DFT results

PBE0@PBE run on Sn4S7Se [R3m], -0.75% uniaxial strain along [1-100] finished: calculated smallest direct gap = 2.454 eV